Hf4ZrSSe9 (space group P3m1), neutral Zr-on-Hf antisite (site 2 of 4), 45-atom cell, from the pure elements; rVV10; formation energy: -0.11 eV
ordered In0.5Ga0.5N (space group Amm2), point defect V_N^{0} (site 4 of 5), supercell size: 32 atoms, reference: pure elements; r²SCAN; formation energy: 3.08 eV
TaNb2W2Mo (space group Amm2), point defect V_Mo^{0}, supercell size: 24 atoms, reference: pure elements; LDA (remark: doubtful: it includes the strain energy of another functional's geometry); formation energy: 4.19 eV
CaMg6ZnO8 (space group P4/mmm), point defect Li_i^{0}, supercell size: 32 atoms, reference: pure elements; optB88-vdW (remark: doubtful: it includes the strain energy of another functional's geometry); formation energy: 3.82 eV
ordered Cd0.5Zn0.5Se0.875Te0.125 (space group Pmm2), point defect V_Zn^{0} (site 1 of 4), supercell size: 32 atoms, reference: pure elements; mBEEF (remark: doubtful: it includes the strain energy of another functional's geometry); formation energy: 3.46 eV
Pd8Si2P (space group P-1), point defect C_i^{0}, supercell size: 33 atoms, reference: pure elements; r2SCAN+SOC (remark: doubtful: it includes the strain energy of another functional's geometry); formation energy: 2.70 eV
Ca2Pt3AlGe4 (space group P-4m2), point defect V_Ca^{0}, supercell size: 30 atoms, reference: pure elements; r²SCAN (remark: doubtful); formation energy: 3.71 eV
VNiGa (space group I4mm), neutral vanadium-on-Ni antisite, supercell size: 27 atoms, reference: pure elements; LDA (remark: doubtful: it includes the strain energy of another functional's geometry); formation energy: 0.94 eV
ordered Ba0.5Ca0.5AuSb (space group P-3m1), point defect V_Ca^{0}, supercell size: 24 atoms, reference: pure elements; LDA (remark: doubtful: it includes the strain energy of another functional's geometry); formation energy: 3.65 eV
TaBSe (space group R-3m), point defect V_Ta^{0}, supercell size: 24 atoms, reference: pure elements; r2SCAN+D3(BJ); formation energy: 5.09 eV
Ca2IrRh3 (space group R-3m), point defect V_Rh^{0}, supercell size: 24 atoms, reference: pure elements; r²SCAN; formation energy: 1.49 eV
SrAg3Ga (space group I4mm), neutral Ga vacancy, 25-atom cell, from the pure elements; HSE06 (remark: doubtful: it includes the strain energy of another functional's geometry); formation energy: -0.34 eV
BaInVF6 (space group P3m1), neutral Cu interstitial, 27-atom cell, from the pure elements; HSE06 (remark: doubtful: it includes the strain energy of another functional's geometry); formation energy: 2.86 eV
RuIr2NiAl4 (space group P4mm), point defect Ru_Ir^{0} (14-fold site), supercell size: 32 atoms, reference: pure elements; LDA (remark: doubtful: it includes the strain energy of another functional's geometry); formation energy: 0.28 eV
Rb2TlInO4 (space group P2/m), point defect V_In^{0}, supercell size: 32 atoms, reference: pure elements; r2SCAN+rVV10 (remark: doubtful: it includes the strain energy of another functional's geometry); formation energy: 9.16 eV
La2YSc (space group Cm), point defect V_Y^{0}, supercell size: 36 atoms, reference: pure elements; LDA (remark: doubtful: it includes the strain energy of another functional's geometry); formation energy: 1.63 eV